Ni3O6Sn (R3)
functional: DFT (r2SCAN)
magnetic moment per atom: 0.40 Bohr magnetons per atom

Mn2Te3 (R-3c), +1.6% biaxial strain in the (0001) plane
functional: DFT (r2SCAN)
magnetic moment per atom: 0.00 Bohr magnetons per atom